Calculated properties

Calculations on Bi_S (next to 2 Mo and 1 Nb) in monoclinic NbMo3S3Se5 (space group Cm) (1/6 substitution) with r2SCAN+D3(BJ) yield a lattice constant a of 26.81 Å, a lattice constant b of 3.297 Å, a lattice constant c of 5.658 Å, a mean distance from the doped site to its 3 nearest neighbours of 2.936 Å and a change in volume per atom of 2.436 %.

With GGA-PBEsol, we obtain for Pb substituting for Al in In3Ga2AlAs6 (space group Pm) (1 in 4) a lattice constant a of 7.250 Å, a lattice constant b of 4.189 Å, a lattice constant c of 10.23 Å, a mean distance from the doped site to its 4 nearest neighbours of 2.736 Å and a change in volume per atom of 1.831 %.

Calculations on monoclinic scandium copper oxide Sc6Cu2O (space group P21/c) with r2SCAN meta-GGA yield a lattice constant a of 6.026 Å, a lattice constant b of 6.213 Å and a lattice constant c of 10.57 Å.

With r2SCAN meta-GGA, we obtain for rhombohedral lead tin telluride PbSnTe2 (space group R-3m) a lattice constant a of 4.561 Å, a lattice constant c of 44.77 Å, a density of 7.177 g/cm³, a mean distance to the nearest neighbour of 3.217 Å and a shortest distance between two atoms of 3.192 Å.

Calculations on α-CuI2O6 with r2SCAN meta-GGA yield a lattice constant a of 5.598 Å, a lattice constant b of 5.125 Å and a lattice constant c of 9.277 Å.

Calculations on Cd_Al (site 3 of 3) in tetragonal intermetallic RuNi4Al5 (space group P4/mmm) (1/20 substitution) with r2SCAN meta-GGA yield a lattice constant a of 2.934 Å, a lattice constant c of 14.22 Å, a mean distance from the doped site to its 14 nearest neighbours of 2.734 Å and a change in volume per atom of 1.243 %.

Calculations on tetragonal Ni23AsSi8 (space group P4/mmm) with r2SCAN meta-GGA yield a lattice constant a of 7.013 Å and a lattice constant c of 6.881 Å.

With r2SCAN meta-GGA, we obtain for triclinic Ga5Al2As4Sb3 (space group P1) a lattice constant a of 4.159 Å, a lattice constant b of 4.160 Å and a lattice constant c of 23.91 Å.

With r2SCAN meta-GGA, we obtain for Pd_Ge in A15 V3Ge (1/8 substitution) a lattice constant a of 4.740 Å, a mean distance from the doped site to its 12 nearest neighbours of 2.685 Å and a change in volume per atom of 0.286 %.

With HSE06 hybrid DFT, we obtain for Sn_Zn in ilmenite-type zinc metagermanate (1/8 substitution) a lattice constant a of 5.000 Å, a lattice constant c of 14.31 Å, a mean distance from the doped site to its 3 nearest neighbours of 2.198 Å and a change in volume per atom of 4.505 %.

Calculations on tetragonal intermetallic Hf4RhIn (space group P4/mmm) with r2SCAN meta-GGA yield a lattice constant a of 3.243 Å, a lattice constant c of 11.57 Å, a density of 12.71 g/cm³, a mean distance to the nearest neighbour of 2.952 Å and a shortest distance between two atoms of 2.820 Å.

Calculations on tetragonal LuScCu2O2Se2 (space group P4mm) with r2SCAN meta-GGA yield a lattice constant a of 3.741 Å and a lattice constant c of 8.732 Å.

Calculations on Bi_Sn in hexagonal SnTe2 (tin ditelluride) (space group P63mc) (1/8 substitution) with r2SCAN+D3(BJ) yield a lattice constant a of 4.187 Å, a lattice constant c of 12.57 Å, a mean distance from the doped site to its 6 nearest neighbours of 3.081 Å and a change in volume per atom of 0.171 %.

Calculations on Ag6ZnSn2 (space group Immm) with r2SCAN meta-GGA yield a lattice constant a of 3.088 Å, a lattice constant b of 8.033 Å and a lattice constant c of 14.05 Å.

Calculations on triclinic copper molybdenum oxide Cu3Mo2O9 (space group P-1) with HSE06 hybrid DFT yield a lattice constant a of 7.365 Å, a lattice constant b of 8.060 Å and a lattice constant c of 8.246 Å.

Calculations on Cr substituting for Ti in Ag2CuTiS4 (space group I-42m) (1 in 4) with r2SCAN meta-GGA yield a lattice constant a of 5.398 Å, a lattice constant c of 11.46 Å, a mean distance from the doped site to its 4 nearest neighbours of 2.118 Å and a change in volume per atom of -1.394 %.

Calculations on Re_Si in cubic SiC2N4 (space group Pn-3m) (1/8 substitution) with GGA-PBEsol yield a lattice constant a of 6.723 Å, a mean distance from the doped site to its 4 nearest neighbours of 1.871 Å and a change in volume per atom of 2.481 %.

With r2SCAN meta-GGA, we obtain for In_Cd in tetragonal Cd2HgS2Te (space group I-4m2) (1/10 substitution) a lattice constant a of 4.367 Å, a lattice constant c of 18.20 Å and a change in volume per atom of 1.047 %.

Calculations on Ge substituting for Mo in MoP (space group P3m1) (1 in 18) with r2SCAN meta-GGA yield a lattice constant a of 3.256 Å, a lattice constant c of 3.187 Å, a mean distance from the doped site to its 6 nearest neighbours of 2.535 Å and a change in volume per atom of 1.468 %.

Calculations on Ge substituting for Ga (site 2 of 3) in InGa6As7 (space group Imm2) (1 in 12) with r2SCAN meta-GGA yield a lattice constant a of 4.076 Å, a lattice constant b of 28.47 Å, a lattice constant c of 5.742 Å, a mean distance from the doped site to its 4 nearest neighbours of 2.508 Å and a change in volume per atom of 1.278 %.

With GGA-PBEsol, we obtain for N_S (site 2 of 3) in monoclinic ordered PbS0.5Se0.5 (space group Pm) (1/6 substitution) a lattice constant a of 5.974 Å, a lattice constant b of 5.975 Å, a lattice constant c of 9.446 Å, a mean distance from the doped site to its 6 nearest neighbours of 2.749 Å and a change in volume per atom of -2.253 %.

Calculations on Sr_K in orthorhombic rubidium potassium aluminum fluoride RbKAlF5 (space group Pmmm) (1/4 substitution) with r2SCAN meta-GGA yield a lattice constant a of 3.725 Å, a lattice constant b of 5.812 Å, a lattice constant c of 6.411 Å, a mean distance from the doped site to its 10 nearest neighbours of 2.710 Å and a change in volume per atom of 1.994 %.

With r2SCAN meta-GGA, we obtain for Ge_C (next to 1 Ti and 3 W) in trigonal WTiSiC3 (space group P3m1) (1/12 substitution) a lattice constant a of 3.232 Å, a lattice constant c of 8.463 Å, a mean distance from the doped site to its 4 nearest neighbours of 2.483 Å and a change in volume per atom of 5.483 %.

Calculations on orthorhombic indium aluminum arsenide In2AlAs3 (space group C2221) with GGA-PBEsol yield a lattice constant a of 5.945 Å, a lattice constant b of 17.80 Å, a lattice constant c of 5.942 Å, a density of 5.084 g/cm³, a mean distance to the nearest neighbour of 2.519 Å and a shortest distance between two atoms of 2.464 Å.

With r2SCAN meta-GGA, we obtain for Sn_Si in cubic magnesium ruthenium rhodium silicide MgRuRhSi (space group F-43m) (1/8 substitution) a lattice constant a of 5.986 Å, a mean distance from the doped site to its 8 nearest neighbours of 2.668 Å and a change in volume per atom of 2.303 %.

With r2SCAN meta-GGA, we obtain for Ru_In in φ-AgIn2 (space group I4/mcm) (6.25% Ru substitution) a lattice constant a of 6.841 Å, a lattice constant c of 5.698 Å, a mean distance from the doped site to its 15 nearest neighbours of 3.346 Å and a change in volume per atom of -1.154 %.

With r2SCAN meta-GGA, we obtain for Ti_Mo in hexagonal intermetallic MoFeGa (space group P-62m) (1/9 substitution) a lattice constant a of 6.986 Å, a lattice constant c of 2.788 Å, a mean distance from the doped site to its 13 nearest neighbours of 2.715 Å and a change in volume per atom of 0.226 %.

Calculations on triclinic zinc manganese niobium oxide Zn2MnNbO6 (space group P1) with HSE06 hybrid DFT yield a lattice constant a of 5.051 Å, a lattice constant b of 5.183 Å, a lattice constant c of 5.388 Å, a density of 5.803 g/cm³, a mean distance to the nearest neighbour of 1.918 Å and a mean distance from Zn to its 3 nearest neighbours of 1.990 Å.

Calculations on rhombohedral ordered Hg0.5Zn0.5O (space group R-3m) with r2SCAN meta-GGA yield a lattice constant a of 3.207 Å, a lattice constant c of 18.12 Å, a density of 9.195 g/cm³, a mean distance to the nearest neighbour of 2.019 Å and a shortest distance between two atoms of 1.985 Å.

With GGA-PBEsol, we obtain for Mn_Cr in orthorhombic intermetallic CrPtPdNi (space group F222) (1/8 substitution) a lattice constant a of 5.349 Å, a lattice constant b of 5.349 Å, a lattice constant c of 7.323 Å, a mean distance from the doped site to its 12 nearest neighbours of 2.658 Å and a change in volume per atom of 0.179 %.

Calculations on monoclinic Ca3Pt6B2Si (space group C2/m) with r2SCAN meta-GGA yield a lattice constant a of 9.601 Å, a lattice constant b of 5.543 Å and a lattice constant c of 7.913 Å.

Calculations on Bi_Nb (site 1 of 2) in niobium trisulphide-I (space group P-1) (1/8 substitution) with r2SCAN+rVV10 yield a lattice constant a of 5.032 Å, a lattice constant b of 6.960 Å, a lattice constant c of 9.159 Å, a mean distance from the doped site to its 8 nearest neighbours of 2.797 Å and a change in volume per atom of 3.490 %.